Calculated properties

crystal & symmetry & case & method & remark & result \\
\hline
conversion of adsorbed CH3C(C)C(CH2)O and adsorbed oxygen into adsorbed CH3C(C)C(CH)O and adsorbed OH on Ru(0001) & - & - & rev-vdW-DF2 & not checked against measurements & ΔE_r (each adsorbed species calculated separately) 0.77 eV \\
a-InGaZnO4 at a low density of 4.75 g/cm³ & - & O atom (bonded to 2 Ga and 1 Zn at 1.83 to 1.99 Å) (the higher in coupling of 2 such), quenched, defect-free, sample ID 4 & HSE06 on r2SCAN geometries & such values missed their lab check; a learned potential made the glass & ¹⁷O quadrupole coupling constant (C_Q) 5.34 MHz \\
monoclinic HfO2 & P21/c & N on O's site next to interstitial H, on the O site with 3 Hf neighbours at a mean 2.08 Å, net spin 1 μB at charge +3 and 0 μB at charge +2, in a metastable form at charge +3 & HSE06 hybrid DFT & it has rearranged away from the named sites; one charge is never the lowest (negative U); the pair isn't bound at some charges; the host also self-traps holes; such energies were too low in their lab check & vertical valence-band-to-defect transition energy, initial charge +3 2.00 eV \\
amorphous Al2O3 with 7.2 OH per nm² & - & reaction O-H* + Mo(NtBu)2(NMe2)2 → O-Mo(NtBu)2(NMe2)* + HNMe2 (Mo(NtBu)2(NMe2)2 = bis(tert-butylimido)bis(dimethylamido)molybdenum) at a full inhibitor layer of butylphosphonic acid (bound by BuPO3H2 + OH* → PC4H10O3* + H2O; 5.4 per nm²), less one molecule per cell,, 1.11 nm² cell & ωB97M-V//r2SCAN+rVV10 & not checked against measurements; from a constrained structure, not a true saddle; one patch of a glass that a learned potential made; the reference layer relaxed to a lower form; the slab has a lower form & transition-state energy relative to the separated reactants 7.07 eV; increase in TS energy caused by the inhibitor, relative to the uninhibited surface, each at its best site 8.32 eV \\
O vacancy occupied by a single H atom in amorphous In-Ga-Zn-O (In:Ga:Zn = 10:1:1) & - & site-averaged value & DD-PBE0 & a learned potential made the glass; not checked against measurements & reaction energy of H2 gas with the vacancy to fill it, per H atom, charge 0 empty and +1 filled, Fermi level at the conduction band edge (CBM), negative if favorable -0.29 eV; reaction energy of H2 gas with the vacancy to fill it, per H atom, charge +2 empty and +1 filled, Fermi level at the conduction band edge (CBM), negative if favorable -0.34 eV \\
(110) slab in vacuum with 2 cation layers cleaved from bulk α-PbO2-type TiO2 (space group Pbcn) & - & 4.5 x 5.5 x 4.9 Å reference cell for hkl, uncovered surfaces & one-shot HSE06 on r2SCAN+rVV10 orbitals and geometries & not checked against measurements; one-shot gaps come out too wide in this compound; the k-mesh can miss a band edge & E_ea averaged over the two sides 3.67 eV; calculated electronic band gap (counting any surface states) 4.87 eV \\
alpha-quartz silica & P3221 & Sn–vacancy defect pair (Sn_{Si}–V_{O}), charge +1, spin 1/2, about C1 symmetry, nucleus: Si with 4 O at 1.60 to 1.62 Å, 3.31 Å from the atom with the most spin & DD-PBE0 on HSE06 geometries & this charge is never the stable one & Voronoi spin population of the atom 0.006 electrons \\
wurtzite aluminum nitride & P63mc & S-for-N substitution, +1 charge state, 1 × 10²⁰ defects per cm³, excluding scattering by free carriers, isotropic average & PBEsol (partly with r2SCAN force constants) + T-matrix and Boltzmann transport & the same calculation in r2SCAN missed its lab check on dopants that give free carriers; the defect's scattering is probably a little low & κ_lat(200 K) 276 W/m·K; κ_lat(400 K) 129 W/m·K; κ_lat(600 K) 87.0 W/m·K \\
interstitial F in amorphous In-Ga-Zn oxide (In:Ga:Zn = 5:1:6) & - & Fermi level at the conduction band minimum, against ½F2 & HSE06 (relaxed in HSE06) & a learned potential made the glass; not checked against measurements & site-to-site standard deviation of the formation energy in charge state -1 0.27 eV \\
slab of Si(100)-(2×1) with each dimer atom capped by one H and HF subsequently added at an areal density of 1.7 nm⁻² & - & recoil ejection of SiF2 from the surface, 5.86 eV of recoil energy imparted along the outward normal to the entire SiF2 moiety, attached via 2 Si–Si bonds with its Si lying 1.38 Å beneath the topmost atom, 1.18 nm² simulation cell, 0 K, single run & r2SCAN molecular dynamics & - & net potential-energy increase ΔE_p after 13.3 fs 0.83 eV; net potential-energy increase ΔE_p after 26.8 fs 2.05 eV; net potential-energy increase ΔE_p after 46.3 fs 3.57 eV; net potential-energy increase ΔE_p after 77.8 fs 4.75 eV; net potential-energy increase ΔE_p after 136.3 fs 4.53 eV; net potential-energy increase ΔE_p after 200.8 fs 4.73 eV \\
a-Si3N4 with 4.3 NH2/nm² and 4.3 NH/nm² & - & reaction N-H* + MoO2Cl2 → N-MoO2Cl* + HCl at a full inhibitor layer of benzenethiol (bound by PhSH + NH2* → C6H5S* + NH3; 3.4 per nm²), less one molecule per cell,, lateral cell area: 1.16 nm² & HSE06-D3(BJ)//r2SCAN+rVV10 & not checked against measurements; its edge-sharing tetrahedra may be unusually reactive; one patch of a glass that a learned potential made; the slab has a lower form & transition-state energy relative to the separated reactants 0.12 eV; reaction barrier from the adsorbed state 1.36 eV \\
wurtzite AlN with Mg on 16.7% of the cation sites and Ta on 8.33% of the cation sites & - & (0001) film at 0% biaxial strain, one quasi-random Al36Mg8Ta4N48 cell & r2SCAN+rVV10 & - & average Born dynamical charge of Al transverse to the c axis 2.59 e; mean BEC of Al along c 2.72 e; average Born dynamical charge of Mg transverse to the c axis 1.82 e; mean BEC of Mg along c 2.03 e; average Born dynamical charge of Ta transverse to the c axis 3.66 e; mean BEC of Ta along c 4.24 e \\
surface step MoO2Cl2* + SiI3* → MoO2Cl* + SiClI3* on the silicon-terminated (112) face of tetragonal MoSi2 & - & - & RPBE//rev-vdW-DF2 & this method puts whole depositions too far uphill; the surface itself rearranges; an adsorbate has partly split & ΔE_r (each adsorbed species calculated separately) -0.78 eV \\
Mo(110), with half a layer of O in threefold hollows (2×1) & - & surface Mo atom (bonded to O and 10 Mo, and to C of the adsorbate; 1.1 Å below the adsorbate-free surface's top heavy atom; one of 2 alike) beside reacted AlMe3 (split into C2H6Al (on O) and CH3 (on Mo)), coverage 0.89 per nm² & r2SCAN+rVV10 & other products may be lower & Mo–O bond length 2.08 angstrom; shortest Mo-Mo bond distance 2.61 angstrom; longest Mo–Mo bond length 3.21 angstrom; Mo–C(ads) bond length 2.28 angstrom \\
gaseous Co(acac)2⁺ & - & quintet, cation of: bis(acetylacetonato)cobalt & B2GP-PLYP-D3(BJ)//ωB97X-D3(BJ) & - & electronic energy of the singlet state with respect to the quintet state 0.48 eV \\
acetic acid adsorbed on fluorinated rutile SnO2(110), with 4.7 terminal F and 4.7 bridging F per nm² & - & adsorbed without dissociation, 0.78/nm² & r2SCAN+rVV10 & - & minimum O-Sn distance between adsorbate O and surface Sn 2.17 angstrom; O-H(ads)···F hydrogen bond length (shortest, H···F) 1.85 angstrom; largest change in carbon-oxygen bond length on adsorption -0.053 angstrom; largest change in oxygen-hydrogen bond length on adsorption 0.019 angstrom; maximum change in C–C bond length upon adsorption -0.019 angstrom \\
rutile cell of 8 TiO2 formula units with 1 Ti replaced with Mg and 1 O atom removed & - & most energetically favorable configuration examined, (110) film with 0% biaxial misfit strain, symmetry Cm, ideal rutile parent-cell axes a ≤ b, constant-strain monodomain response at 0 K & DFT-LDA & the same calculation in r2SCAN+rVV10 missed its lab check; for one orientation of the dopants; the cell is polar, so this may be a frozen ferroelectric's response; undoped rutile TiO2 comes out much too soft & isotropic average of the static dielectric tensor 70.5; total (electronic + ionic) out-of-plane dielectric constant 65.1; static dielectric constant ε_0 in the a direction 63.0; static κ along the b axis 63.0; ε_c(0) 85.6 \\
aqueous cleavage of the Si-Cl bond of Si(OSiH3)(OH)2-Cl (a cluster model of SiO2 with leftover Cl) by F⁻ & - & microsolvated by 3 extra waters, 1 mol/L etchant, associative route & ωB97M-V/SMD//B3LYP-D4 & this method missed its lab check & electronic energy of the pre-reaction complex with respect to the separated reactants -66.1 kJ mol⁻¹; electronic energy change from the separated reactants to the first transition state (forming the Si-F bond) -51.1 kJ mol⁻¹; E_elec rel. to isolated reactants (INT, adduct) -89.8 kJ mol⁻¹; electronic energy of the silicon–chlorine bond cleavage transition state (TS2) referenced to the infinitely separated reactants -87.3 kJ mol⁻¹; relative electronic energy of the product complex (separated reactants set to zero) -144.1 kJ mol⁻¹ \\
the gas-phase dissociative ionization e⁻ + POF → PO⁺ + F + 2 e⁻ & - & - & PBE0-D3(BJ)//ωB97X-D3(BJ) & not checked against measurements & 0 K thermochemical threshold energy 14.09 eV \\